CaO2H2(0001)/K2PdCl6(111)
functional: r²SCAN+rVV10
work of separation: 0.36 J/m²
closest atomic contact across the interface: 2.59 Å
interfacial dipole shift: -1.13 eV